Calculated properties

Sc2NiZnSi2 (Pmm2) by BLYP → density of states within about 0.2 eV of the Fermi level 0.538 states/eV per atom
Mg2HgZn2Se5 (R3m), +2% uniaxial strain along [11-20] by PET-OMat-S+D3(BJ) (machine-learned potential) → energy relative to the unstrained cell 1.526 meV/atom, uniaxial stress, positive in tension 0.955 GPa
V2Te (P4/nmm) by vdW-DF3-opt2 → lowest optical phonon at the zone centre (negative if imaginary) 30.12 cm⁻¹
Sr3SiO5 (I4/mcm) by DFT-PBEsol → highest zone-centre vibration of the computed cell 922.3 cm⁻¹
Hf3C2N (P-3m1), +3.6% shear strain between [0001] and [1-100] by SevenNet-0 (machine-learned potential) → lowest optical phonon at the zone centre (negative if imaginary) 84.20 cm⁻¹
Ca2In (I4/mmm) by DFT (r2SCAN) (remark: doubtful: two programs disagree under PBEsol) → lattice constant c 13.68 Å
SrPdSb (P-6m2), +2% uniaxial strain along [1-100] by PET-OMAD-S (machine-learned potential) → energy relative to the unstrained cell 1.806 meV/atom, uniaxial stress, positive in tension 1.081 GPa
Ta3VCr8 (P-4m2) by DFT (r2SCAN) → lowest optical phonon at the zone centre (negative if imaginary) 110.7 cm⁻¹
B19 WIr (Pmma), +0.75% biaxial strain in the (100) plane by SCAN → density of states within about 0.2 eV of the Fermi level 0.577 states/eV per atom, mean Fermi velocity 5.993 10⁵ m/s, energy relative to the unstrained cell 3.605 meV/atom, mean in-plane stress, positive in tension 5.588 GPa
Fe3Co4Ga (P4/mmm) by DFT-PBEsol → formation energy -0.1 eV per atom
Hg2BC2 (I4/mmm) by DFT-PBEsol (remark: without LO-TO splitting) → highest zone-center phonon 1422 cm⁻¹
InGaBr6 (C2) by PET-MAD-S 1.6+D3(BJ) (machine-learned potential) → volume 29 Å³ per atom